{"formula": "self-trapped holes (a peroxide at charge +2) in amorphous In-Ga-Zn oxide (In:Ga:Zn = 1:3:2)", "case": "on atoms within a few Å of an O site at the top of the valence band, originally bonded to Zn at 1.89 Å, Zn at 1.98 Å, In at 2.04 Å, Fermi level at the conduction band minimum, against the perfect film", "xc": "DD-PBE0", "remark": "a learned potential made the glass; not checked against measurements, and a related check on crystals missed; a single hole may be bound too weakly; one site in one model", "charged-state formation energy (q = +1) [eV]": 2.29}
{"formula": "alpha-quartz silica", "case": "Mg-on-Si substitution adjacent to a Sn-on-Si substitution, q = -2", "xc": "DFT (r2SCAN)", "remark": "such values missed their lab check", "initial-state O 1s core-level binding energy shift relative to the pristine crystal for an atom 3.3 Å from the defect center [eV]": -1.89, "initial-state Si 2p core-level binding energy shift relative to the pristine crystal for an atom 3.4 Å from the defect center [eV]": -2.37, "initial-state Si 2p core-level binding energy shift relative to the pristine crystal for an atom 3.6 Å from the defect center [eV]": -1.60, "initial-state Si 2p core-level binding energy shift relative to the pristine crystal for an atom 3.7 Å from the defect center [eV]": -2.42, "initial-state Si 2p core-level binding energy shift relative to the pristine crystal for an atom 3.9 Å from the defect center [eV]": -2.49, "initial-state Si 2p core-level binding energy shift relative to the pristine crystal for an atom 4.1 Å from the defect center [eV]": -1.50}